Simulation summary

* MgB$_2$S$_4$ [I4/m, #87]: r2SCAN+D3(BJ)-ATM conduction-band effective mass 0.61 m₀